DFT results

Formula	Case	Method	Remark	Result
the reaction Ru(Me-amd)2(CO)2* → Ru(Me-amd)2(CO)* + CO* on Al-terminated RuAl(100) precovered with 1.9 Me-amd per nm²	1.61 nm² cell, Me-amd: N,N'-dimethylacetamidinate	optB88-vdW//rev-vdW-DF2	the same calculation in rev-vdW-DF2 missed its lab check on clean surfaces' barriers; DFT didn't follow the whole path	intrinsic activation energy of the surface step, from the adsorbed reactant 0.91 eV; TS energy shift, covered minus clean surface, gas-referenced -0.03 eV
reaction Ni(dmap)2* → Ni(CH3N(CH3)CH2C(CH3)O)(dmap)* + H* on Al/Ni-terminated NiAl(110) precovered with 1.8 CH3CH(CH2)CH3 per nm²	1.64 nm² cell, dmap: 1-dimethylamino-2-propoxide	optB88-vdW//rev-vdW-DF2	the same calculation in rev-vdW-DF2 missed its lab check on clean surfaces' barriers; the barrier may be far too high, as the path may not begin at the reactant's lowest pose	intrinsic activation energy of the surface step, from the adsorbed reactant 1.65 eV; TS energy shift, covered minus clean surface, gas-referenced -0.12 eV
reaction Al(N(CH3)2)2(MeCp)* → Al(N(CH3)2)(MeCp)* + N(CH3)2* on Al-terminated D023-ZrAl3(110)	-	optB88-vdW//rev-vdW-DF2	the same calculation in rev-vdW-DF2 missed its lab check	intrinsic activation energy of the surface step, from the adsorbed reactant 0.53 eV; saddle-point energy with respect to the gaseous reactant -2.59 eV
reaction NiCp2* → Ni(Cp)* + (Cp)* on Ni/Si-terminated NiSi(010) (axes b < a < c)	-	optB88-vdW//rev-vdW-DF2	the same calculation in rev-vdW-DF2 missed its lab check; the path may rise further; only an estimate, as no saddle converged	intrinsic activation energy of the surface step, from the adsorbed reactant 1.02 eV; saddle-point energy with respect to the gaseous reactant -1.05 eV
the reaction N2O* → NO* + N* on Ru(0001) precovered with 4.9 C2H5 per nm²	1.02 nm² cell	optB88-vdW//rev-vdW-DF2	the same calculation in rev-vdW-DF2 missed its lab check on clean surfaces' barriers; the layer has a lower arrangement that the search missed; the layer rearranges into a higher form than its reference, and a lower one may exist; the search may have missed a lower arrangement of the layer	intrinsic activation energy of the surface step, from the adsorbed reactant 0.07 eV; activation energy of the reverse reaction from the separately adsorbed products 2.28 eV; TS energy shift, covered minus clean surface, gas-referenced -0.05 eV
the reaction SiF3* → SiF2* + F* on Pt(111)	-	r²SCAN+rVV10//rev-vdW-DF2	the same calculation in rev-vdW-DF2 missed its lab check	intrinsic activation energy of the surface step, from the adsorbed reactant 1.76 eV
reaction Ir(MeCp)(chd)* → Ir(cyclo[CH2CHCHCHCHCH])(MeCp)* + H* on Ir(211) precovered with 7.7 O per nm²	1.82 nm² cell, chd: 1,3-cyclohexadiene	rev-vdW-DF2	this method missed its lab check on clean surfaces' barriers; an adsorbate's ring lies on the surface, and has nearly left its metal; an adsorbed state may be short-lived; the barrier may be far too high, as the path may not begin at the reactant's lowest pose	intrinsic activation energy of the surface step, from the adsorbed reactant 1.14 eV
Cu(acac)2* → Cu(acac)* + acac* on CH₃CH(CH₂)CH₃-modified Al-terminated θ-CuAl₂(001) (CH₃CH(CH₂)CH₃ coverage 2.7 nm⁻²)	1.83 nm² cell, acac: acetylacetonate	rev-vdW-DF2	this method missed its lab check on clean surfaces' barriers; the surface itself rearranges; the layer rearranges into a higher form than its reference, and a lower one may exist; it may split as it lands; the search may have missed a lower arrangement of the layer	intrinsic activation energy of the surface step, from the adsorbed reactant 0.38 eV
MoO₂Br₂* → MoO₂Br* + Br* on Mo(110) precovered with 14.3 Al/nm²	simulation cell of 1.12 nm² in the surface plane	optB88-vdW//rev-vdW-DF2	the same calculation in rev-vdW-DF2 missed its lab check on clean surfaces' barriers; an adsorbed state may be short-lived; it may split as it lands	intrinsic activation energy of the surface step, from the adsorbed reactant 0.17 eV
Ti(CH₃)Cl₂* dissociation into Ti(CH₃)Cl* and Cl* on the Si-terminated C49-TiSi₂(021) surface (a < c < b)	-	rev-vdW-DF2	this method missed its lab check; the surface itself rearranges; the saddle has no imaginary mode on a rigid slab; the barrier may be far too high, as the path may not begin at the reactant's lowest pose; the saddle is mainly another motion than the bond's breaking	intrinsic activation energy of the surface step, from the adsorbed reactant 0.59 eV
the reaction Rh(C2H4)2(Cp)* → Rh(cyclo[CCHCHCHCH])(C2H4)2* + H* on Rh(111) precovered with 7.6 CO per nm²	1.57 nm² cell	RPBE//rev-vdW-DF2	the reactant is unbound in this method, so this means little	intrinsic activation energy of the surface step, from the adsorbed reactant 0.82 eV
the reaction HfCp2(NH)Cl2* → Hf(HCl)Cp2NCl* on Hf/N-terminated HfN(100)	-	r²SCAN+rVV10//rev-vdW-DF2	the same calculation in rev-vdW-DF2 missed its lab check; the path's real top is probably higher; probably too high; only an estimate, as no saddle converged	intrinsic activation energy of the surface step, from the adsorbed reactant 3.34 eV